Computed values

crystal; case; functional; remark; total dipole moment [D]
gaseous RhCp(cod); name: (1,5-cyclooctadiene)(cyclopentadienyl)rhodium; ωB97M-V without VV10//ωB97X-D3(BJ); -; 0.11
gaseous Ru(C2H4)(CO); name: carbonyl(ethylene)ruthenium; ωB97M-V without VV10//ωB97X-D3(BJ); a ground state's spin is unsure; 3.75